DFT results

* CsCl-type potassium fluoride, (110) slab, 9.0 Å slab: LAK ionization energy 5.86 eV; vs measured: KF (Fm-3m): ionisation energy = 10.44 eV (photoelectric threshold)
* PoGa2Se4 (I4/m, no. 87): DFT (PBEsol) volume 25.8 Å³/atom
* CoAl2Si2 (C2/m, no. 12), (010) slab, 3.7 Å slab: vdW-DF3-opt1 (remark: doubtful: it includes the strain energy of another functional's geometry) surface energy γ 1.63 J m-2
* FeCo8 (I4/mmm, no. 139), (100) slab, 11.1 Å slab: r2SCAN meta-GGA theoretical energy band gap 0.00 eV